DFT results

intermetallic MoRuAl [I4mm, No. 107] / PBEsol (remark: without LO-TO splitting) / highest phonon wavenumber at q = 0 (without LO–TO splitting): 355 cm-1
Hf3ZrTi2Au3Cu3 [Cmm2], +2.4% uniaxial strain along [001] / r2SCAN (remark: without LO-TO splitting) / highest phonon wavenumber at q = 0 (without LO–TO splitting): 250 cm-1
intermetallic LiScCuAl [F-43m, No. 216], at the lattice parameters of LiScAuAl / PBEsol (remark: without LO-TO splitting) / highest phonon wavenumber at q = 0 (without LO–TO splitting): 383 cm-1
ZrSi5C6 [R3] / PBEsol (remark: without LO-TO splitting) / highest phonon wavenumber at q = 0 (without LO–TO splitting): 889 cm-1
Li2TaBiO6 [R3], +0.5% biaxial strain in the (0001) plane / r2SCAN (remark: without LO-TO splitting) / highest phonon wavenumber at q = 0 (without LO–TO splitting): 789 cm-1
K2BiIO6 [Fm-3m, No. 225] / LDA (remark: without LO-TO splitting) / highest phonon wavenumber at q = 0 (without LO–TO splitting): 646 cm-1
manganese silver tin telluride MnAg2SnTe4 [I-42m, No. 121] / MACE-MPA-0 (machine-learned potential) (remark: without LO-TO splitting) / highest phonon wavenumber at q = 0 (without LO–TO splitting): 173 cm-1
B2NP [P3m1, No. 156], (10-10)-plane biaxial strain: +1% / GFN1-xTB (tight binding) (remark: without LO-TO splitting) / highest phonon wavenumber at q = 0 (without LO–TO splitting): 914 cm-1
intermetallic Mn2CoAl [F-43m, No. 216], +4.5% shear, axes [110] and [001] / PBEsol (remark: doubtful; without LO-TO splitting) / highest phonon wavenumber at q = 0 (without LO–TO splitting): 403 cm-1
YGaAl2 [P4/mmm] / PBEsol (remark: without LO-TO splitting) / highest phonon wavenumber at q = 0 (without LO–TO splitting): 291 cm-1
intermetallic MgZrIrCo [F-43m, No. 216], (110)-plane biaxial strain: +3% / r2SCAN (remark: without LO-TO splitting) / highest phonon wavenumber at q = 0 (without LO–TO splitting): 317 cm-1
Rb2TlI3 [Immm], +0.75% biaxial strain in the (001) plane / PBEsol (remark: without LO-TO splitting) / highest phonon wavenumber at q = 0 (without LO–TO splitting): 84 cm-1